First-principles data

At the transition-state theory on ωB97M-V//r2SCAN+rVV10 level, H2O adsorbed on a full inhibitor layer of (dimethylamino)trimethylsilane (bound by SiMe3(NMe2) + H* → SiC3H9* + C2H7N; 2.8 per nm²) on amorphous SiO₂ with 4.1 OH per 100 Å² of surface (1.45 nm² slab cell, gas phase at 10 Pa) (remark: r2SCAN+rVV10 missed its lab check on layers' densities and losses; one patch of a glass that a learned potential made; the slab has a lower form) shows a log10(equilibrium coverage) of the molecularly adsorbed species at 250 °C, as a fraction of sites and with reactions neglected of -6.4.
At the transition-state theory on rev-vdW-DF2//r2SCAN+rVV10 level, MoO2Cl2 adsorbed on a full inhibitor layer of CF3C2H4SH (bound by CF3C2H4SH + NH2* → C3H4SF3* + NH3; 3.4 per nm²) on amorphous Si3N4 with 4.3 NH2 and 4.3 NH per nm² (1.16 nm² cell, gas at 10 Pa) (remark: not checked against measurements; one patch of a glass that a learned potential made; the slab has a lower form; with estimated vibrations) shows a log10(equilibrium coverage) of the molecularly adsorbed species at 400 °C, as a fraction of sites and with reactions neglected of -10.3.
At the transition-state theory on r2SCAN+rVV10 level, bis(cyclopentadienyl)cobalt adsorbed on bare W(110) surface (1.13 nm² slab cell, gas phase at 10 Pa) (remark: the adsorbed molecule has a nearly broken bond) shows a log10(equilibrium coverage) of the molecularly adsorbed species at 250 °C, as a fraction of sites and with reactions neglected of 0.0.
According to transition-state theory on optB88-vdW//r2SCAN+rVV10, bis(cyclopentadienyl)cobalt adsorbed on bare Ru(0001) surface (1.01 nm² slab cell, gas phase at 10 Pa) (remark: not checked against measurements) has a log10(equilibrium coverage) of the molecularly adsorbed species at 250 °C, as a fraction of sites and with reactions neglected of 0.0.
At the transition-state theory on optB88-vdW//r2SCAN+rVV10 level, bis(cyclopentadienyl)cobalt adsorbed on amorphous Al₂O₃ with 7.2 OH per 100 Å² of surface (1.11 nm² slab cell, gas phase at 10 Pa) (remark: not checked against measurements; one patch of a glass that a learned potential made; the slab has a lower form) shows a log10(equilibrium coverage) of the molecularly adsorbed species at 250 °C, as a fraction of sites and with reactions neglected of -4.0.
At the transition-state theory on r2SCAN+rVV10 level, diethyl disulfide adsorbed on amorphous HfO₂ with 6.7 OH per 100 Å² of surface (1.19 nm² slab cell, gas phase at 10 Pa) (remark: not checked against measurements; one patch of a glass that a learned potential made) shows a log10(equilibrium coverage) of the molecularly adsorbed species at 250 °C, as a fraction of sites and with reactions neglected of -2.0.
At the transition-state theory on r2SCAN+rVV10 level, tricarbonyl(trimethylenemethane)ruthenium adsorbed on a full inhibitor layer of pyridine (bound by pyridine → C5H4N* + ½ H2; 4.5 per nm²) on clean (100) surface of TiN (1.78 nm² slab cell, gas phase at 10 Pa) (remark: not checked against measurements; its electronic state is in doubt; with estimated vibrations) shows a log10(equilibrium coverage) of the molecularly adsorbed species at 250 °C, as a fraction of sites and with reactions neglected of -10.4.